DFT results

At the DD-PBE0 level, interstitial hydrogen in amorphous gallium zinc oxide (Ga:Zn = 1:2) (mean over sites) (remark: a learned potential made the glass; not checked against measurements; in r2SCAN it would probably ionise first at some sites; a larger cell would probably lower r2SCAN's barrier at some sites) shows a lowest single-hop barrier (charge -1, from H on metal to a hydroxyl) of 1.40 eV. According to HSE, interstitial H in amorphous InGaZnO4 of low density (5.24 g/cm³) (mean over 3 sites with 1 In + 2 Zn around the hydroxyl's O) (remark: a learned potential made the glass; not checked against measurements) has a lowest single-hop barrier (charge +1, the proton moves to another O) of 0.65 eV. According to DD-PBE0, an O vacancy holding one H in amorphous In-Ga-Zn oxide (In:Ga:Zn = 10:1:1) (mean over sites) (remark: a learned potential made the glass; not checked against measurements; in r2SCAN it would probably ionise first at some sites) has a lowest single-hop barrier (charge +1, from H on metal to a hydroxyl) of 1.13 eV and a lowest single-hop barrier (charge +1, H moves among the metals) of 1.64 eV. At the DD-PBE0 level, interstitial H in amorphous In-Ga-Zn-O with an In:Ga:Zn atomic ratio of 1:1:4 (mean over sites) (remark: a learned potential made the glass; not checked against measurements) shows a lowest single-hop barrier (charge +1, the proton moves to another O) of 0.64 eV. At the HSE level, an O vacancy holding one H in amorphous In2O3 (mean over 9 sites with 4 In around the site) (remark: a learned potential made the glass; not checked against measurements; in r2SCAN it would probably ionise first at some sites) shows a lowest single-hop barrier (charge +1, from H on metal to a hydroxyl) of 1.30 eV. According to HSE, interstitial H in amorphous In-Ga oxide (In:Ga = 1:2) (mean over 7 sites with 1 Ga around the site) (remark: a learned potential made the glass; not checked against measurements; in r2SCAN it would probably ionise first at some sites) has a lowest single-hop barrier (charge -1, H moves among the metals) of 0.71 eV. According to HSE, interstitial H in amorphous In-Ga oxide (In:Ga = 2:1) (mean over 11 sites with 3 In around the hydroxyl's O) (remark: a learned potential made the glass; not checked against measurements) has a lowest single-hop barrier (charge +1, the proton moves to another O) of 0.70 eV. At the r²SCAN level, an O vacancy holding one H in amorphous Ga-Zn oxide (Ga:Zn = 1:1) (mean over sites) (remark: a learned potential made the glass; not checked against measurements) shows a lowest single-hop barrier (charge +1, from H on metal to a hydroxyl) of 1.39 eV and a lowest single-hop barrier (charge +1, H moves among the metals) of 1.86 eV. According to HSE, interstitial H in amorphous Ga-Zn oxide (Ga:Zn = 2:1) (mean over 6 sites with 1 Ga around the site) (remark: a learned potential made the glass; not checked against measurements) has a lowest single-hop barrier (charge -1, from H on metal to a hydroxyl) of 1.93 eV. At the HISS level, interstitial H in amorphous In-Zn oxide (In:Zn = 2:1) (mean over sites) (remark: a learned potential made the glass; not checked against measurements) shows a lowest single-hop barrier (charge +1, the proton moves to another O) of 0.82 eV. At the HSE level, interstitial H in amorphous In-Ga-Zn-O with an In:Ga:Zn atomic ratio of 2:1:1 (mean over 8 sites with 3 In around the hydroxyl's O) (remark: a learned potential made the glass; not checked against measurements) shows a lowest single-hop barrier (charge +1, the proton moves to another O) of 0.75 eV.